We ran LAK on r2SCAN geometries on an O atom (bonded to 3 In and 1 Ga; to 2 In and 1 Ga without the defect; 3.86 Å from the defect) at interstitial H (charge -1; as a hydroxyl; nearest metals In at 2.6 Å, In at 2.6 Å, In at 2.7 Å, In at 2.7 Å and In at 3.1 Å) in amorphous indium gallium oxide with an atomic In:Ga ratio of 3:1 (remark: such values missed their lab check; a learned potential made the glass; metals trap two of the electrons, and in HSE06 such forms are almost never as stable as charge +1; includes a lasting rearrangement of the glass) and found that its ¹⁷O C_Q is 3.36 MHz.

We ran r2SCAN meta-GGA on an O atom (bonded to 1 Ga and 2 Zn; 3.60 Å from the defect) at an O vacancy holding one H (charge -1; as H on metal; the missing O was bonded to 3 Ga; nearest metals Ga at 1.7 Å, Ga at 2.0 Å, Ga at 2.2 Å, Ga at 3.0 Å and Zn at 3.3 Å) in amorphous phase of InGaZnO₄ (3 K/ps quench) (remark: such values missed their lab check; a learned potential made the glass; metals trap two of the electrons, and in HSE06 such forms are almost never as stable as charge +1) and found that its ¹⁷O C_Q is 2.61 MHz and its EFG asymmetry parameter η is 0.69.